Computed values

HSE06 ΔSCF on r²SCAN geometries predicts that C_Si in 4H-silicon carbide (4H polytype, charge 0, on the Si site with 4 C at 1.88 to 1.89 Å, atom: C with 4 C at 1.67 to 1.68 Å, part of the defect) (remark: such values missed their lab check) has a C 1s BE shift referenced to the mean over C sites in the pristine host of 3.47 eV.
r²SCAN ΔSCF on r²SCAN+rVV10 geometries predicts that a C atom (in C5H7O2; bonded to 3 H and C; one of 2 alike) of reacted acetylacetone (enol) (split into C5H7O2 (on In) and H (on O)) on uncovered (111) face of In₂O₃ in its bixbyite form (adsorption density 0.56 nm⁻²) (remark: not checked against measurements; other products may be lower) has a C 1s BE shift from Hacac vapor (reference atom: C bonded to 3 H and C, heavy-neighbor distance 1.49 Å) of -0.94 eV, an initial-state part of the C 1s shift (relative to C bonded to 3 H and C in gaseous Hacac, 1.49 Å from its heavy neighbour) of 0.37 eV and a final-state (screening) part of the C 1s shift (relative to C bonded to 3 H and C in gaseous Hacac, 1.49 Å from its heavy neighbour) of -1.31 eV.
PBEsol ΔSCF on r²SCAN+rVV10 geometries predicts that a C atom (in C4H12NSi; bonded to 3 H and N; one of 2 alike) of the adsorbed product of the step O-H* + SiMe2(NMe2)2 → O-SiMe2(NMe2)* + HNMe2 on hydroxylated α-cristobalite SiO₂(101) (single silanols, 4.9 OH/nm²) (adsorption density 0.61 nm⁻²) (remark: not checked against measurements; the product may have lower forms) has a C 1s binding energy shift relative to C bonded to 3 H and one N in gas-phase SiMe2(NMe2)2 of 0.23 eV.
r²SCAN ΔSCF on r²SCAN+rVV10 geometries gives a C atom (in C6H18HfN3; bonded to 3 H and N; one of 6 alike) of the adsorbed product of the step Hf(NMe2)4 → Hf(NMe2)3* + NMe2* on bare monoclinic HfO2(-111) (coverage 0.76 per nm²) (remark: not checked against measurements; the product may have lower forms) a C 1s XPS chemical shift vs. C bonded to 3 H and one N in gaseous tetrakis(dimethylamido)hafnium of 0.00 eV, an initial-state contribution to the C 1s core-level shift relative to C bonded to 3 H and N in gas-phase Hf(NMe2)4 of 0.88 eV and a final-state contribution to the C 1s binding energy shift relative to C bonded to 3 H and N in gas-phase Hf(NMe2)4 of -0.88 eV.
HSE06 ΔSCF on r²SCAN+rVV10 geometries gives a C atom (in C5H7O; bonded to 3 H and C; one of 2 alike) of reacted acetylacetone (enol) (split into C5H7O (on Si) and OH (on Si)) on adsorbate-free Si(100) with buckled Si-Si dimers in a p(2×2) arrangement (adsorption density 0.85 nm⁻²) (remark: not checked against measurements; other products may be lower; less sure, as electrons probably drifted into a level that the hole pulls down) a C 1s BE shift from Hacac vapor (reference atom: C bonded to 3 H and C, heavy-neighbor distance 1.49 Å) of -0.94 eV.
r²SCAN ΔSCF on r²SCAN+rVV10 geometries gives a C atom (in C14H17Ru; bonded to H, 2 C and Ru, and to 2 Ru of the surface) of the adsorbed product of the step Ru(EtCp)2 → C14H17Ru* + H* (Ru(EtCp)2 dissociates at a C-H bond of an ethyl's CH3) on bare Ru(0001) (coverage 0.99 per nm²) (remark: not checked against measurements; the product may have lower forms) a shift in carbon 1s binding energy from that of carbon bonded to H, 2 C and Ru in gaseous bis(ethylcyclopentadienyl)ruthenium, 1.43, 1.43 and 2.18 Å from its non-hydrogen neighbors, once the adsorbate-free surface's work function is added of 0.74 eV, an initial-state part of the C 1s shift (relative to C bonded to H, 2 C and Ru in gaseous Ru(EtCp)2, 1.43, 1.43 and 2.18 Å from its heavy neighbours, after adding the adsorbate-free surface's work function) of 3.04 eV and a final-state (screening) part of the C 1s shift (relative to C bonded to H, 2 C and Ru in gaseous Ru(EtCp)2, 1.43, 1.43 and 2.18 Å from its heavy neighbours, after adding the adsorbate-free surface's work function) of -2.30 eV.
r²SCAN ΔSCF predicts that interstitial C in monoclinic ZrO2 (P21/c) (charge +2, atom: C with 2 O at 1.31 to 1.33 Å and 2 Zr at 2.37 to 2.64 Å, part of the defect) (remark: such values missed their lab check; less sure, as charge may have moved towards the hole) has a C 1s XPS chemical shift vs. interstitial C (q = +4) of -3.63 eV and a final-state contribution to the C 1s core-level shift relative to interstitial C in charge state +4 of -0.42 eV.
PBEsol ΔSCF on r²SCAN+rVV10 geometries gives a C atom (bonded to H, 2 C and Co, and to Ti of the surface; C-C 1.45 Å, C-Co 2.00 Å, C-surface Ti 2.45 Å) of intact adsorbed CoCp2 on TiSi₂(001) (Strukturbericht C54, clean surface) (adsorption density 0.64 nm⁻²) (remark: not checked against measurements; the thin slab distorts; the surface is metastable, as it has a lower form; partly dissociated, with a bond stretched by over 18%) a XPS chemical shift of C 1s vs. C bonded to 4 H in CH₄(g) (adsorbate-free surface work function added) of -2.61 eV.
PBEsol ΔSCF on r²SCAN geometries predicts that the C_O–Hᵢ complex in HfZrO₄ (HZO) (Pc) (polar orthorhombic phase, Hf and Zr in alternate (001) planes, charge -3, on the O site with 2 Hf at 2.13 to 2.25 Å and 2 Zr at 2.13 to 2.26 Å, atom: C with 2 Zr at 2.09 to 2.12 Å, 2 Hf at 2.10 to 2.15 Å and 3 O at 2.67 to 2.71 Å, part of the defect) (remark: such values missed their lab check) has a C 1s XPS chemical shift vs. C on the O site (q = -2) of -0.02 eV.
PBEsol ΔSCF on r²SCAN+rVV10 geometries gives a C atom (in CH3; bonded to 3 H, and to 3 Mo of the surface) of reacted SiMe3(NMe2) (split into C4H12NSi (on Mo) and CH3 (on Mo)) on adsorbate-free Mo (110) facet (adsorption density 0.89 nm⁻²) (remark: not checked against measurements; other products may be lower) a C 1s core-electron binding energy shift (ΔCEBE) from C with 3 H and one Si as bonded neighbours in an isolated DMATMS molecule, adsorbate-free work function added of -0.66 eV.
r²SCAN ΔSCF on r²SCAN+rVV10 geometries predicts that a C atom (bonded to 3 H and Si; one of 2 alike) of intact adsorbed SiMe2(NMe2)2 on Ir(111), with a quarter layer of O in fcc hollows (2×2) (coverage 0.98 per nm²) (remark: not checked against measurements) has a C 1s CLS (reference: C bonded to 3 H and Si in gaseous BDMADMS, adsorbate-free surface WF added) of 0.31 eV, an initial-state part of the C 1s shift (relative to C bonded to 3 H and Si in gaseous SiMe2(NMe2)2, after adding the adsorbate-free surface's work function) of 1.88 eV and a final-state (screening) part of the C 1s shift (relative to C bonded to 3 H and Si in gaseous SiMe2(NMe2)2, after adding the adsorbate-free surface's work function) of -1.57 eV.
r²SCAN ΔSCF on r²SCAN+rVV10 geometries predicts that a C atom (in C6H17N3Si; bonded to 3 H and N; C-N 1.45 Å) of reacted SiH(NMe2)3 (split into C6H18N3Si (on W) and H (on W)) on adsorbate-free W (110) facet (adsorption density 0.88 nm⁻²) (remark: not checked against measurements; other products may be lower; the hole is probably overscreened in this small cell) has a chemical shift ΔEb of the C 1s core level, vacuum-referenced by adding the adsorbate-free surface's work function, relative to C bound to 3 H and N in an isolated HSi(NMe2)3 molecule of -0.58 eV and a final-state (screening) part of the C 1s shift (relative to C bonded to 3 H and N in gaseous SiH(NMe2)3, after adding the adsorbate-free surface's work function) of -1.72 eV.
r²SCAN ΔSCF on r²SCAN+rVV10 geometries gives a C atom (in CO; bonded to O, and to Ni of the surface) of reacted Ni(CO)4 (split into C3NiO3 (on Al and Ni) and CO (on Ni)) on clean NiAl(110) (adsorption density 1.08 nm⁻²) (remark: not checked against measurements; other products may be lower) a C 1s core-electron binding energy shift (ΔCEBE) from the C with bonded neighbours O and Ni in Ni(CO)₄ vapour, once the pre-adsorption work function is added to the surface value of -3.01 eV, an initial-state part of the C 1s shift (relative to C bonded to O and Ni in gaseous Ni(CO)4, after adding the adsorbate-free surface's work function) of 0.20 eV and a final-state (screening) part of the C 1s shift (relative to C bonded to O and Ni in gaseous Ni(CO)4, after adding the adsorbate-free surface's work function) of -3.21 eV.
r²SCAN ΔSCF on r²SCAN+rVV10 geometries predicts that a C atom (in C2H7AlN; bonded to 2 H, C and Al) of the adsorbed product of the step N-AlEt2* + NH3 → N-AlEt(NH2)* + C2H6 (earlier: AlEt3 monomer binds at N-H and loses Et as C2H6) on NH₂- and NH-covered beta-phase Si₃N₄(0001) (6.0 and 6.0 per nm², respectively) (adsorption density 0.67 nm⁻²) (remark: not checked against measurements; the product may have lower forms) has a binding-energy shift ΔEB of the C 1s level relative to C with 2 H, C and Al as neighbors in gaseous Et3Al of -1.95 eV, an initial-state part of the C 1s shift (relative to C bonded to 2 H, C and Al in gaseous AlEt3) of -0.98 eV and a final-state (screening) part of the C 1s shift (relative to C bonded to 2 H, C and Al in gaseous AlEt3) of -0.97 eV.
HSE06 ΔSCF on r²SCAN+rVV10 geometries predicts that a C atom (in C2H6N; bonded to 3 H and N; one of 2 alike) of reacted Ta(NMe2)5 (split into C8H24N4Ta (on Al and O) and C2H6N (on Al)) on bare, unpassivated (0001) surface of the α polymorph of Al₂O₃ (adsorption density 0.73 nm⁻²) (remark: not checked against measurements; other products may be lower) has a core-level C 1s binding-energy shift (relative to C bonded to 3 H and N in gaseous Ta(NMe2)5) of -0.60 eV.
RPBE ΔSCF on r²SCAN+rVV10 geometries gives a C atom (bonded to 2 H, C and Ga, and to Ru of the surface) of intact adsorbed GaEt3 on clean RuAl(110) (adsorption density 1.00 nm⁻²) (remark: not checked against measurements; partly dissociated, with a bond stretched by over 18%; at best metastable, as a reacted form is lower) a core-level C 1s binding-energy shift (relative to C bonded to 2 H, C and Ga in gaseous GaEt3, after adding the adsorbate-free surface's work function) of -1.25 eV.
r²SCAN ΔSCF on r²SCAN+rVV10 geometries gives a C atom (in C12H15Ru; bonded to H, 2 C and Ru; one of 7 alike) of reacted (benzene)(1,3-cyclohexadiene)ruthenium (turned into C12H15Ru (with H from the slab, on Si)) on Si0.5Ge0.5(100)-(2×1), with one H on each dimer atom (coverage 0.82 per nm²) (remark: not checked against measurements; one random arrangement of the alloy; other products may be lower) a core-level C 1s binding-energy shift (relative to C bonded to H, 2 C and Ru in gaseous Ru(C6H6)(chd), 1.42, 1.43 and 2.13 Å from its heavy neighbours) of -0.34 eV, an initial-state part of the C 1s shift (relative to C bonded to H, 2 C and Ru in gaseous Ru(C6H6)(chd), 1.42, 1.43 and 2.13 Å from its heavy neighbours) of 1.31 eV and a final-state (screening) part of the C 1s shift (relative to C bonded to H, 2 C and Ru in gaseous Ru(C6H6)(chd), 1.42, 1.43 and 2.13 Å from its heavy neighbours) of -1.65 eV.
PBEsol ΔSCF on r²SCAN+rVV10 geometries predicts that a C atom (in C3H8N; bonded to 3 H and C) of the adsorbed product of the step Hf(NEtMe)4 → Hf(NEtMe)3* + NEtMe* on clean TiN(100) (adsorption density 0.86 nm⁻²) (remark: not checked against measurements; the product may have lower forms; the hole is probably overscreened in this small cell) has a core-level C 1s binding-energy shift (relative to C bonded to 3 H and C in gaseous Hf(NEtMe)4, after adding the adsorbate-free surface's work function) of -1.51 eV.
PBEsol ΔSCF on r²SCAN+rVV10 geometries gives a C atom (bonded to O and 2 C, and to Cu of the surface; C-O 1.44 Å, C-C 1.47 to 1.52 Å, C-surface Cu 2.05 Å) of intact adsorbed hexafluoroacetylacetone (enol) on adsorbate-free Cu (111) facet (adsorption density 1.14 nm⁻²) (remark: not checked against measurements) a core-level C 1s binding-energy shift (relative to C bonded to O and 2 C in gaseous Hhfac, 1.31, 1.36 and 1.52 Å from its heavy neighbours, after adding the adsorbate-free surface's work function) of -3.86 eV.
r²SCAN ΔSCF predicts that the B_C–N_C complex in diamond (carbon) (charge 0, atom: C with 3 C at 1.53 to 1.54 Å and 1 B at 1.57 Å, 1.6 Å from the defect) (remark: such values missed their lab check) has a C 1s core-level shift relative to the perfect crystal of -1.25 eV, an initial-state C 1s binding-energy shift with respect to the pristine crystal of -1.34 eV and a core-hole screening component of the carbon 1s XPS chemical shift vs. the defect-free crystal of 0.09 eV.